When a Hᵢ⁰ center in Cs₂KZrOF₅ (I4mm, #107) (supercell size: 30 atoms) is calculated with DFT-r2SCAN, the net spin moment of the cell is 0.998 μB and the largest spin moment on one atom is 0.642 μB.

When a Srᵢ⁰ center in ordered Sr₀.₅Ca₀.₅MoO₄ (I-4m2, #119) (supercell size: 36 atoms) is calculated with optB88-vdW, the net spin moment of the cell is 0.001 μB and the largest spin moment on one atom is 0.000 μB.

We ran DFT-PBEsol on Co substituting for Cr in MgCr2Te4 (I41/amd) (1 in 8) and found that its net spin moment of the cell is 21 μB and its largest spin moment on one atom is 3.114 μB.

We ran DFT-PBEsol on a Mn_{Ga} center in chalcopyrite CuGaTe₂ (I-42d, #122) (site fraction 1/10) (remark: doubtful: the moment doesn't fit the electron count, so bands are partly filled on this k-mesh) and found that its net spin moment of the cell is 4.212 μB and its largest spin moment on one atom is 3.997 μB.

When a neutral Al vacancy in AlB4N5 (Imm2) (50-atom cell) is calculated with r2SCAN+rVV10, the net spin moment of the cell is 1 μB and the largest spin moment on one atom is 0.280 μB.

We ran DFT-PBEsol on a V_{Ti}⁰ center in CeTi₂O₆ (P-31m, #162) (supercell size: 27 atoms) and found that its net spin moment of the cell is 4 μB and its largest spin moment on one atom is 0.604 μB.

We ran DFT-r2SCAN on a Cd_{V} center in scheelite-type LuVO₄ (site fraction 1/4) and found that its net spin moment of the cell is 3 μB and its largest spin moment on one atom is 0.712 μB.

We ran WC on N substituting for O (site 1 of 3) in Ba3WO6 (P21/c) (8.33% N) and found that its net spin moment of the cell is 1 μB and its largest spin moment on one atom is 0.868 μB.

When Mn substituting for Nb in rhombohedral KNbO3 (R3m) (1 in 7) is calculated with DFT-HSE06 (remark: doubtful), the net spin moment of the cell is 3.999 μB.

We ran DFT-PBEsol on a La_{Pu} center in C15 PuAl₂ (site fraction 1/16) (remark: doubtful: the moment doesn't fit the electron count, so bands are partly filled on this k-mesh) and found that its net spin moment of the cell is 5.193 μB and its largest spin moment on one atom is 4.914 μB.

We ran MS2 on a neutral Si vacancy in GeSiO4 (P-421m) (24-atom cell) and found that its net spin moment of the cell is 3.969 μB and its largest spin moment on one atom is 0.553 μB.

When a S_{Br} center (next to 6 K) in CsK₂Br₃ (P-3m1, #164) (site fraction 1/12) is calculated with DFT-PBEsol, the net spin moment of the cell is 1 μB and the largest spin moment on one atom is 0.836 μB.

We ran r2SCAN+D3(BJ)-ATM on P substituting for S in KScS2 (R-3m) (1 in 14) and found that its net spin moment of the cell is 1 μB and its largest spin moment on one atom is 0.491 μB.

We ran DFT-r2SCAN on a C_{N} center (site 1 of 8) in ordered Sc₀.₅In₀.₂₅Al₀.₂₅N (Pmm2, #25) (6.25% C-doped) (remark: doubtful: the moment doesn't fit the electron count, so bands are partly filled on this k-mesh) and found that its net spin moment of the cell is 0.875 μB and its largest spin moment on one atom is 0.242 μB.

When a V_{In}⁰ center (site 3 of 5) in In₅GaP₆ (P3m1, #156) (supercell size: 36 atoms) is calculated with DFT-r2SCAN (remark: doubtful), the net spin moment of the cell is 0.998 μB.

When a Sb_{Te} center (next to 3 Cd and 1 Zn) in ordered Cd₀.₂₅Zn₀.₇₅Se₀.₅Te₀.₅ (P3m1, #156) (12.5% Sb-doped) is calculated with DFT-PBEsol (remark: doubtful: the moment doesn't fit the electron count, so bands are partly filled on this k-mesh), the net spin moment of the cell is 0.667 μB and the largest spin moment on one atom is 0.153 μB.

When a Hfᵢ⁰ center in In₂HfSe₃ (P2₁/m, #11) (supercell size: 48 atoms) is calculated with DFT (LDA) (remark: doubtful), the net spin moment of the cell is 0.007 μB.

We ran r2SCAN+rVV10 on Pd substituting for Co (site 2 of 2) in RhCo2Ni3Al6 (Amm2) (1 in 4) (remark: doubtful) and found that its net spin moment of the cell is 3.8 μB.

We ran optPBE-vdW on a F_{N} center (site 4 of 8) in ZnN₆ (C2, #5) (8.33% F-doped) and found that its net spin moment of the cell is 2 μB and its largest spin moment on one atom is 0.634 μB.

We ran DFT-PBEsol on Si substituting for As in FrRb2Ag3As2 (R-3m) (1 in 8) and found that its net spin moment of the cell is 0.999 μB and its largest spin moment on one atom is 0.133 μB.

When Fe substituting for Cr in BaCrS2 (P4/nmm) (1 in 8) is calculated with vdW-DF-C09, the net spin moment of the cell is 0.000 μB and the largest spin moment on one atom is 3.571 μB.

We ran r2SCAN-L on a P_{O} center in scheelite-type YVO₄ (site fraction 1/16) and found that its net spin moment of the cell is 1 μB and its largest spin moment on one atom is 0.327 μB.

When a C_{O} center (2-fold site) in CuSiO₃ (Pmma, #51) (site fraction 1/24) is calculated with r2SCAN+rVV10 (remark: not the ground state), the net spin moment of the cell is 10 μB and the largest spin moment on one atom is 0.899 μB.

We ran DFT-r2SCAN on a neutral C interstitial in NiCO3 (R-3c) (40-atom cell) (remark: not the ground state) and found that its net spin moment of the cell is 14 μB and its largest spin moment on one atom is 1.701 μB.

We ran mTASK on an As_{Se} center in FrScSe₂ (P6₃/mmc, #194) (site fraction 1/16) and found that its net spin moment of the cell is 1 μB and its largest spin moment on one atom is 0.346 μB.

We ran DFT-r2SCAN on a Hᵢ⁰ center in CdZn₂SSe₂ (I-4m2, #119) (supercell size: 30 atoms) and found that its net spin moment of the cell is 1 μB and its largest spin moment on one atom is 0.148 μB.

We ran DFT-HSE06 on vanadium at the titanium position in TiPd₂Zn (I4/mmm, #139) (site fraction 1/8) and found that its net spin moment of the cell is 2.038 μB and its largest spin moment on one atom is 2.340 μB.

When Pb substituting for Bi (site 2 of 3) in Bi3SbSe3Te3 (Cm) (1 in 9) is calculated with r2SCAN+D3(BJ) (remark: doubtful: the moment doesn't fit the electron count, so bands are partly filled on this k-mesh), the net spin moment of the cell is 0.556 μB and the largest spin moment on one atom is 0.075 μB.

When V substituting for Ge in α-PbO2-type GeO2 (Pbcn) (1 in 8) is calculated with LDA+U+SOC, the net spin moment of the cell is 1 μB, the largest spin moment on one atom is 0.982 μB and the largest orbital moment on one atom, in size is 0.008 μB.

We ran TM on a Pb_{Ga} center (site 1 of 3) in ordered Ga₀.₃₇₅Al₀.₆₂₅P (R3m, #160) (site fraction 1/9) (remark: doubtful) and found that its net spin moment of the cell is 0.250 μB and its largest spin moment on one atom is 0.031 μB.

We ran DFT-r2SCAN on a Ba_{Rb} center in α-RbN₃ (site fraction 1/8) (remark: doubtful) and found that its net spin moment of the cell is 0.334 μB and its largest spin moment on one atom is 0.015 μB.

We ran vdW-DF-cx on a Ge_{Co}⁰ center in CaCoCuGe₂ (I-4m2, #119) (supercell size: 25 atoms) (remark: doubtful) and found that its net spin moment of the cell is 1.178 μB.